DFT results

vdW-DF run on V4Pd (space group Fmmm), (010) surface, 4.2 Å film finished: work function = 4.28 eV
hybrid DFT (HSE06) run on (001)-oriented AuIn2Yb surface (space group Cmcm, No. 63), 7.5-Å-thick slab finished: work function = 4.02 eV
DFT (r2SCAN) run on (001)-oriented YZn3 surface (space group Pnma, No. 62), 14.9-Å-thick slab finished: work function = 3.23 eV
DFT (r2SCAN) run on Sc2InS (space group R3m), (11-20) surface, 5.3 Å film finished: work function = 3.31 eV